Calculated properties

[PBEsol] Zn4Al [C2/m]: elastic Debye temperature θ_D = 219.1 K
[r2SCAN+D3(BJ)] Hf3 Se4 Ta1 Te4 [No. 8], isolated sheet, 2 layers: cleavage energy = 0.37 J m-2
[HSE06] In1 Mg2 Rh4 Ti1 [No. 123], Si_In, 1 in 4: DOS near E_F (about ±0.4 eV) = 0.185 states/eV per atom
[r2SCAN] Al2 Cr1 [No. 141], (001) face, 5.8 Å film: mean nearest-neighbour distance = 2.713 Å, film thickness measured between the outermost atomic centers = 4.149 Å, minimum distance between any two atoms = 2.707 Å
[AM05] Ag5 Au6 In1 [No. 71], (001) face, 18.2 Å film: electron work function = 4.32 eV
[OFR2] Al4 Ir5 Mo1 [No. 123], V_Ir (q = 0) (site 3 of 3), 40-atom cell: DOS near E_F (about ±0.4 eV) = 0.275 states/eV per atom
[N12-SX] cesium hexachlorocerate(IV) [No. 164], (0001) face, 12.0 Å film: calculated bandgap = 4.06 eV
[r2SCAN] tetragonal WO3 [P4/ncc], Rh substituting for W, 25% Rh: calculated electronic gap between occupied and empty levels = 0.000 eV
[GW (G0W0@r2SCAN)] silica [No. 72], Ir_Si (site 1 of 2), 8.33% Ir: calculated largest energy gap near the Fermi level = 3.685 eV, calculated electronic gap between occupied and empty levels = 3.685 eV [expt.: undoped SiO2 (amorphous): band gap = 8.9 eV (approximate)]
[HISS] Ga4P2AsSb [Pm], neutral Ga-on-As antisite, 32-atom cell (remark: doubtful: the moment doesn't fit the electron count, so bands are partly filled on this k-mesh): net magnetic moment of the simulation cell (spin only) = 1 Bohr magnetons, largest atomic spin magnetic moment = 0.091 Bohr magnetons
[r2SCAN] Cd2 Mg1 S3 [No. 36], (100) face, 12.2 Å film: γ_surf = 0.45 J m-2
[PBEsol] ordered BiSbAs₁.₅P₀.₅ [No. 8]: ΔE_mix vs. Pm BiSbAs₂ and Pm BiSbP₂ = 6.050 meV per atom
[PBEsol] Pd2 Y1 Zn5 [No. 12]: V/N = 16.6 Å3/atom
[HSEsol+SOC] Sn2 Ta1 [No. 181]: DOS near E_F (about ±0.2 eV) = 0.401 states/eV per atom
[PBEsol] Rh4 Sr3 Zn2 [No. 12], (110) face, 8.0 Å film: calculated bandgap = 0.00 eV
[HISS] Cl3 H1 Mn1 [No. 2], isolated sheet, 1 layer (remark: not the ground state): total magnetic moment per atom = 1.00 μ_B/atom